Simulation summary

r2SCAN+D3(BJ) gives the tetragonal Ba2Y2Ge2O (100) surface (space group I4/mmm, #139) (11.6 Å thick film) (remark: doubtful: it includes the strain energy of another functional's geometry) a surface energy γ of 1.19 J/m2.
HSE predicts that the (11-20) surface of Al2WO6 (space group P-31m) (7.2 Å film) (remark: doubtful: the cell's symmetry or starting geometry may have kept it from a lower structure) has a surface energy γ of 1.37 J/m2.
r2SCAN+D4 gives the (010) surface of BeHg4Te5 (space group Cm) (6.7 Å film) (remark: doubtful: it includes the strain energy of another functional's geometry) a surface energy γ of 0.26 J/m2.
r2SCAN+SOC predicts that the cubic Zr3Sn (111) surface (space group Pm-3m, #221) (12.7 Å thick film) (remark: doubtful: it includes the strain energy of another functional's geometry) has a surface energy γ of 1.46 J/m2.